With ωB97M-V without VV10//ωB97X-D3(BJ), we obtain for gaseous Si(OH)3(OMe) (name: trihydroxy(methoxy)silane) a dipole moment of 0.36 D.
With PBE0-D3(BJ), we obtain for gaseous [Al(NMe2)3]2 a dipole moment of 0.88 D, a HOMO energy of -5.54 eV, a calculated HOMO-LUMO gap of 5.21 eV, a zero-point energy of 1307.5 kJ/mol, a standard entropy at 298 K of 765 J/(mol K) and a harmonic wavenumber of the strongest infrared band of 2952 cm-1.
With ωB97M-V without VV10//ωB97X-D3(BJ), we obtain for gaseous InMe2Br (name: bromodimethylindium) a dipole moment of 3.63 D.
With rev-vdW-DF2, we obtain for gaseous Zr(C7H7)(C5H5) (C7H7 has SMILES C1=CC=C[CH-]C=C1) (from the crystal with space group Pnma, 4 formula units per primitive cell) a dipole moment of 1.84 D and a mean Zr-C bond length of 2.414 Å.
With PBE0-D3(BJ), we obtain for gaseous TiCl4(NMe3) a dipole moment of 5.31 D, a HOMO energy of -8.48 eV, a calculated HOMO-LUMO gap of 5.22 eV, a zero-point energy of 341.3 kJ/mol, a standard entropy at 298 K of 465 J/(mol K) and a harmonic wavenumber of the strongest infrared band of 473 cm-1.
With PBE0-D3(BJ), we obtain for gaseous ReCp(CO)2(PH3) a dipole moment of 4.40 D, a HOMO energy of -6.14 eV, a calculated HOMO-LUMO gap of 5.60 eV, a zero-point energy of 342.9 kJ/mol, a standard entropy at 298 K of 455 J/(mol K) and a harmonic wavenumber of the strongest infrared band of 2005 cm-1.
Calculations on the Rh–Sb pair (neutral atoms, isolated) (lowest-energy state found, μ > 0 for Sb(δ+) polarity) with scalar-relativistic r2SCAN yield a dipole moment (0.8 Å apart) of 2.06 D, a dipole moment (0.9 Å apart) of 1.01 D, a dipole moment (1 Å apart) of 0.82 D, a dipole moment (1.1 Å apart) of 1.65 D, a dipole moment (1.2 Å apart) of 0.48 D and a dipole moment (1.3 Å apart) of 0.17 D.
With PBE0-D3(BJ), we obtain for gaseous MgCp(vinyl) a dipole moment of 1.02 D, a HOMO energy of -6.95 eV, a calculated HOMO-LUMO gap of 6.56 eV, a zero-point energy of 327.4 kJ/mol, a standard entropy at 298 K of 385 J/(mol K) and a harmonic wavenumber of the strongest infrared band of 804 cm-1.